DFT results

| compound | case | functional | remark | core-electron binding energy shift ΔCEBE of Ga 2p from the Ga mean in the defect-free film [eV] |
|---|---|---|---|---|
| amorphous InGaZnO4 (a-InGaZnO4) | Ga atom (neighbours O at 1.82, 1.86 and 1.87 Å; H at 1.60 Å; nearest metal Ga at 3.14 Å; 1.6 Å from the defect) at an O vacancy holding two H (charge 0; as two H on metals; the missing O was bonded to 1 In, 1 Ga and 1 Zn; nearest metals Ga at 1.8 Å, Zn at 2.2 Å, In at 2.3 Å, Zn at 2.8 Å and Ga at 3.6 Å) | r²SCAN ΔSCF | not checked against measurements; a learned potential made the glass; includes a lasting rearrangement of the glass | 0.27 |